| formula | symmetry | case | theory | remark | result |
|---|---|---|---|---|---|
| α-As2Te3 | C2/m | interstitial Zn, with the pure elements as reservoirs | rev-vdW-DF2 with HSE06 band edges | a lower state may be missing; not checked against measurements | formation energy with Fermi level in mid gap 0.12 eV; most stable charge with Fermi level in mid gap 0.00 e |
| alpha-GeSe | Pnma | Na on Ge's site, with the pure elements as reservoirs | r2SCAN+rVV10 with HSE06 band edges | not checked against measurements | formation energy with Fermi level in mid gap -1.77 eV; most stable charge with Fermi level in mid gap -1 e |
| 2H-MoSe2 | P63/mmc | Sb on Se's site, with the pure elements as reservoirs | DFT-HSE06 | not checked against measurements | formation energy with Fermi level in mid gap 1.60 eV; most stable charge with Fermi level in mid gap -1 e; formation energy with Fermi level at valence band top (charge 0) 2.15 eV; formation energy with Fermi level at valence band top (charge -1) 2.30 eV |
| wurtzite CdS | P63mc | Fe on Cd's site, with the pure elements as reservoirs | rev-vdW-DF2 with HSE06 band edges | not checked against measurements | formation energy with Fermi level in mid gap 0.94 eV; most stable charge with Fermi level in mid gap 1 e |
| molybdenite (MoS₂) | P6₃/mmc | Ni at the Mo position (Ni_Mo), chemical potentials referenced to the elemental phases | rev-vdW-DF2 with HSE06 band edges | a lower state may be missing; not checked against measurements | formation energy with Fermi level in mid gap 4.43 eV; most stable charge with Fermi level in mid gap -1 e |
| ordered Ge₀.₂₅Si₀.₇₅ | P-4m2 | Mn at the Ge position (Mn_Ge), chemically ordered alloy, elemental reservoirs (Δμ_i = 0 for all species) | rev-vdW-DF2 with HSE06 band edges | not checked against measurements | formation energy with Fermi level in mid gap 1.96 eV; most stable charge with Fermi level in mid gap 0.00 e |
| HfO2 | Pca21 | vanadium (V, which isn't a vacancy) on Hf's site, with the pure elements as reservoirs | DFT-HSE06 | a hybrid suits this metal reservoir poorly; not checked against measurements | formation energy with Fermi level in mid gap 3.35 eV; most stable charge with Fermi level in mid gap -1 e; formation energy with Fermi level at valence band top (charge +1) 2.20 eV; formation energy with Fermi level at valence band top (charge 0) 3.91 eV; formation energy with Fermi level at valence band top (charge -1) 6.39 eV; formation energy with Fermi level at valence band top (charge -2) 10.99 eV |
| ZrO₂ | Pca2₁ | Mg interstitial defect (Mgᵢ), chemical potentials referenced to the elemental phases | DFT-HSE06 | a lower state may be missing; not checked against measurements | formation energy with Fermi level in mid gap -0.01 eV; most stable charge with Fermi level in mid gap 2 e; formation energy with Fermi level at valence band top (charge +2) -5.54 eV; formation energy with Fermi level at valence band top (charge 0) 3.90 eV |
| YAG (Y₃Al₅O₁₂) | Ia-3d | Cl interstitial defect (Clᵢ), chemical potentials referenced to the elemental phases | DFT-HSE06 | a lower state may be missing; the guest may have taken a host atom's site; not checked against measurements | formation energy with Fermi level in mid gap 5.44 eV; most stable charge with Fermi level in mid gap -1 e; formation energy with Fermi level at valence band top (charge +2) 1.36 eV; formation energy with Fermi level at valence band top (charge -1) 8.59 eV |
| Zn₂SnO₄ | P4₁22 | Ca at the Sn position (Ca_Sn), chemical potentials referenced to the elemental phases | DFT-HSE06 | not checked against measurements | formation energy with Fermi level in mid gap 1.32 eV; most stable charge with Fermi level in mid gap -2 e; formation energy with Fermi level at valence band top (charge +2) 0.38 eV; formation energy with Fermi level at valence band top (charge +1) 0.53 eV; formation energy with Fermi level at valence band top (charge 0) 1.76 eV; formation energy with Fermi level at valence band top (charge -2) 4.66 eV |
| hexagonal La2O3 | P-3m1 | interstitial Ag, with the pure elements as reservoirs | rev-vdW-DF2 with HSE06 band edges | a lower state may be missing; not checked against measurements | formation energy with Fermi level in mid gap 3.30 eV; most stable charge with Fermi level in mid gap 1 e |
| cubic Sc₂O₃ | Ia-3 | Cr interstitial defect (Crᵢ), chemical potentials referenced to the elemental phases | rev-vdW-DF2 with HSE06 band edges | a lower state may be missing; not checked against measurements | formation energy with Fermi level in mid gap 2.27 eV; most stable charge with Fermi level in mid gap 2 e |